Compound, Space group, Theory, Cl2 release energy [eV per molecule], First-stage gravimetric Cl2 release capacity [%]
Rb2LiCuCl6, P-3m1, r2SCAN+rVV10, 0.62, 7.8